Simulation summary

Hf3TaSb4 (space group R3) was studied in HISS (remark: doubtful), where its energy of mixing from HfSb and TaSb in the P213 structure equals -16.48 meV/atom.